Computed values

We ran MACE-MPA-0 (machine-learned potential) on HgZn4SeTe4 (space group Cm) (at 3 GPa) and found that its mean atomic volume is 28.1 A^3/atom. When WIn8 (space group I4/mmm) is calculated with hybrid DFT (HSE06), the average DOS within approximately ±0.2 eV of the Fermi level is 0.547 states/eV per atom. When hcp Ar (space group P63/mmc) is calculated with HSEsol, the theoretical bandgap is 10.17 eV. Measurements on Ar (solid) find a band gap of 14.15 eV (20 K, from exciton series limit, vacuum ultraviolet reflectance). We ran rVV10 on C3H20N4Se10 (space group Fmm2, No. 42) and found that its mean atomic volume is 15.7 A^3/atom. We ran SevenNet-l3i5 (machine-learned potential) on LiLu2NbO6 (space group P21/c, No. 14) ((010) biaxial strain, ε = +1.6%) and found that its mean atomic volume is 12.3 A^3/atom. We ran DFT (r2SCAN) on RuPt6Ni (space group P4/mmm, No. 123) (constrained to the RuIr6Ni lattice) and found that its bulk modulus B is 327 GPa. We ran DFT (r2SCAN) on Sr3Ga3Ge2TaO14 (space group P321) (+2% biaxial strain in the (0001) plane) and found that its ΔE vs. the undeformed cell is 5.357 meV/atom and its mean biaxial stress (tension positive) is 3.066 GPa. When chromium(II) sulfide (space group P63/mmc, No. 194) is calculated with vdW-DF2 (remark: not the ground state), the average DOS within approximately ±0.2 eV of the Fermi level is 0.706 states/eV per atom, the DOS spin polarization near E_F is 38.21 % and the highest spin magnetic moment among all atomic sites is 3.263 μB. Experimentally, CrS (monoclinic, C2/c) has an ordered moment of 3.4 μB (for Cr, neutron diffraction). We ran hybrid DFT (HSE06) on La4Zn4Al3In (space group Pm, No. 6) (-1.5% uniaxial deformation along [100]) and found that its theoretical bandgap is 0.00 eV. When CrCu5 (space group Cm) is calculated with DFT (PBEsol), the magnetic moment per atom is 0.00 μB per atom. We ran optB88-vdW on CrSn2 (space group P6222, No. 180) ((0001) biaxial strain, ε = -1.5%) and found that its average DOS within approximately ±0.2 eV of the Fermi level is 0.774 states/eV per atom, its DOS spin polarization near E_F is 20.19 % and its highest spin magnetic moment among all atomic sites is 2.542 μB. When Hf4AlC2Se (space group P-6m2) (+1.5% biaxial strain in the (0001) plane) is calculated with DFT (r2SCAN), the unit cell dimension a is 3.395 angstrom, the c-axis lattice parameter is 13.23 angstrom, the ρ_calc is 10.62 g/cc, the average nearest-neighbor distance is 2.440 angstrom, the shortest Se–neighbor distance in the first coordination shell is 2.752 angstrom and the largest Se–ligand distance in the first coordination shell is 2.752 angstrom.